PtN2 (Pa-3) by rMS-RPBEl -> computed largest gap near EF 1.609 eV, computed energy separation between the highest filled and lowest empty states 1.609 eV
Sc2ZrO (Cmmm, orthorhombic), neutral V_Sc center, 36-atom simulation cell, with respect to the elemental phases by r²SCAN -> ΔEf 2.37 eV
YAgAl (P-62m, hexagonal) by HSE (remark: doubtful: it includes the strain energy of another functional's geometry) -> enthalpy of formation -0.46 eV/atom
Na2Li2RuO4 (C2/m, monoclinic), Zn_Li center, on 1 of 6 sublattice sites by r2SCAN+rVV10 (remark: not the ground state) -> net spin magnetisation per cell 5 μ_B, largest local spin magnetic moment μ_spin 1.093 μ_B
SrPd3P (Pm, monoclinic), Se_P center, on 1 of 6 sublattice sites by PET-OMat-S (machine-learned potential) -> substitutional energy 0.78 eV
LaPd2Ga(10-10) surface (P6_3/mmc, hexagonal), 11.4 Å slab by DFT-LDA (remark: doubtful: it includes the strain energy of another functional's geometry) -> γ_surf 1.65 J m⁻²
In4Al4P3As5 (Cm, monoclinic), neutral As_Al center (next to 1 As and 3 P), 32 atoms/cell by HSE -> computed largest gap near EF 0.692 eV, computed energy separation between the highest filled and lowest empty states 0.692 eV
ilmenite-type ZnTiO3 (R-3), Bi substituting for Zn, 1 in 8 by r²SCAN -> net spin magnetisation per cell 1 μ_B, largest local spin magnetic moment μ_spin 0.209 μ_B
TaRh2Al (I4/mmm, tetragonal) by r²SCAN -> cell volume per atom 14.8 Å^3/atom
Ga3TeSeS, Al_Ga center (next to 1 Ga and 3 Se) in a sheet, on 1 of 18 sublattice sites by r²SCAN (remark: doubtful) -> electron affinity 3.61 eV
InGaSTe, neutral Te-on-S antisite in a sheet, 36-atom cell by r²SCAN (remark: doubtful) -> electron affinity 4.14 eV
Zr5BSn3 (P6_3/mcm, hexagonal), neutral V_Sn center, 36-atom simulation cell, with respect to the elemental phases by MACE-MPA-0 (machine-learned potential) -> ΔEf 3.31 eV
Mg6Pt2Ag(10-11) surface (P-3m1, trigonal), 10.8 Å slab by GGA-PBEsol -> electronic density of states near the Fermi level (within about 0.2 eV) 0.429 states/eV per atom
LaAgO(100) surface (P4/nmm, tetragonal), 8.0 Å slab by DFT-LDA -> computed Eg 0.26 eV
LaCuIn3 (I4mm) by GAM (remark: doubtful: it includes the strain energy of another functional's geometry) -> enthalpy of formation -0.16 eV/atom
Mg2Cd4ZnSe7 (R3m, rhombohedral), neutral V_Mg center (site 1 of 2), 42 atoms/cell by GGA-PBEsol (remark: doubtful: the moment doesn't fit the electron count, so bands are partly filled on this k-mesh) -> computed largest gap near EF 0.681 eV, computed energy separation between the highest filled and lowest empty states 0.000 eV